cubic Y₂NiRh (No. 225) / DFT (r2SCAN) / density 7.19 g/cm^3 / cohesive energy Ec 5.17 eV atom⁻¹ / Fermi-level density of states 0.53 per eV per atom